With r2SCAN+U, we obtain for Na4CaFe3(PO4)4 (P2/m) (remark: the magnetic order is undecided) a net magnetic moment μ of 0.1 μB/atom.
Calculations on CrKr2F10 (R-3m) with r2SCAN+rVV10 yield a net magnetic moment μ of 0.0 μB/atom.
With r2SCAN, we obtain for MnPd3 (P6_3/mmc) a net magnetic moment μ of 1.3 μB/atom.
With r2SCAN+rVV10, we obtain for KMg2BiSe (P2/m) a net magnetic moment μ of 0.0 μB/atom.
Calculations on KCu3O2 (C2/m) with HSE06 yield a net magnetic moment μ of 0.0 μB/atom.
Calculations on Ge2IrReS2 (Pm) with r2SCAN+rVV10 yield a net magnetic moment μ of 0.0 μB/atom.
Calculations on GeOsS (Pmn21) with r2SCAN+rVV10 yield a net magnetic moment μ of 0.0 μB/atom.
Calculations on K2(NO3)(N3) (Amm2) with r2SCAN+rVV10 yield a net magnetic moment μ of 0.0 μB/atom.
Calculations on NiPb2 (P4_2/mnm) with r2SCAN yield a net magnetic moment μ of 0.0 μB/atom.
With r2SCAN, we obtain for Sc2ZnB6 (R-3m) a net magnetic moment μ of 0.0 μB/atom.
With r2SCAN, we obtain for Na5Sr6Mg7 (P-3m1) a net magnetic moment μ of 0.0 μB/atom.
Calculations on HfTa2O7 (Pnna) with r2SCAN yield a net magnetic moment μ of 0.0 μB/atom.
With rev-vdW-DF2, we obtain for Os2NBr8 (C2/m) a net magnetic moment μ of 0.0 μB/atom.
With r2SCAN+rVV10, we obtain for BaPr5P4 (R-3m) (remark: 4f moments left out) a net magnetic moment μ of 0.0 μB/atom.
Calculations on YScO3 (R-3) with HSE06+D3 yield a net magnetic moment μ of 0.0 μB/atom.
Calculations on AgBeCdInPo4 (I-4) with r2SCAN yield a net magnetic moment μ of 0.0 μB/atom.